First-principles data

r2SCAN on r2SCAN+rVV10 geometries predicts that a surface Ni atom (bonded to 6 Al and 4 Ni, and to Cl of the adsorbate; 0.1 Å below the adsorbate-free surface's top heavy atom) beside reacted SiMe2Cl2 (split into C2H6ClSi (on Al and Ni) and Cl (on Al and Ni)) on clean NiAl(110) slab (surface concentration Γ = 1.08 nm⁻²) (remark: other products may be lower) has a Bader charge of Ni (ground state) of -1.34 e and a Bader charge of Ni (with the core hole, counting its charge) of -0.59 e.